Calculated properties

crystal	system	functional	remark	result
reaction Ru(tmm)(CO)* → Ru(tmm)* + CO* on Al-terminated RuAl(100)	tmm: trimethylenemethane	RPBE//rev-vdW-DF2	this method puts whole depositions too far uphill	reaction energy relative to isolated adsorbed species, without coadsorbate interactions 1.22 eV
electron-impact ion-pair formation from gas-phase Ir(CO)2 producing Ir(CO)⁻ and CO⁺	-	B2GP-PLYP-D3(BJ)//ωB97X-D3(BJ)	not checked against measurements; includes a large, rough spin-orbit shift	thermochemical onset at 0 K 14.64 eV
bare Ru(0001)	C atom (bonded to O, and to Ru of the surface) of intact adsorbed CO, coverage 0.99 per nm²	PBEsol ΔSCF on r2SCAN+rVV10 geometries	-	Fermi-referenced C 1s XPS binding energy calibrated to a single measured peak 285.64 eV
Si(110), with one H on each top Si atom	reaction SiH4 → SiH3* + H* (opening one of the surface's Si-Si bonds), 1.25 nm² cell	r2SCAN+rVV10	this method missed its lab check on barriers	activation barrier from the adsorbed state 2.57 eV; saddle-point energy relative to the isolated reactants 2.42 eV